r²SCAN predicts that InSe4Ti2 (Fd-3m) has a formation energy of -1.09 eV per atom.
r²SCAN gives CaGeMn3 (P4/nmm) a formation energy of -0.35 eV per atom.
r²SCAN gives NY3 (C2/m) a formation energy of -0.88 eV per atom.
r2SCAN+U gives ZnSc2CrO6 (Pmc21) a formation energy of -2.87 eV per atom.
r2SCAN+rVV10 gives AlInN4Sn3 (P3m1) a formation energy of -0.18 eV per atom.
HSEsol gives Ir2WO6 (P42/mnm) a formation energy of -1.33 eV per atom.
r²SCAN predicts that Ba3O3Sr (Pmmn) has a formation energy of -2.40 eV per atom.
GGA-PBEsol gives B3V2Zn (Cmcm) a formation energy of -0.64 eV per atom.
r²SCAN gives rock-salt titanium monocarbide a formation energy of -0.98 eV per atom. In the lab, it shows a formation enthalpy of -184.6 kJ/mol (298 K).
r2SCAN+rVV10 predicts that ordered As2TeS2 (I4_1/amd) has a formation energy of 0.04 eV per atom.
r2SCAN+rVV10 predicts that chromium arsenide (P6_3/mmc) has a formation energy of -0.41 eV per atom.
r²SCAN predicts that Ba (Im-3m) (no spin) has a formation energy of 0.00 eV per atom.
r²SCAN predicts that ordered Ga1.5Al0.5O3 (Pna2_1) has a formation energy of -2.38 eV per atom.
r2SCAN+rVV10 gives Se3Si (Cmcm) a formation energy of -0.26 eV per atom.
r2SCAN+rVV10 predicts that HfSbSe6Si (P2_1/c) has a formation energy of -0.74 eV per atom.
HSE gives SrTcO3 (Pnma) a formation energy of -2.28 eV per atom.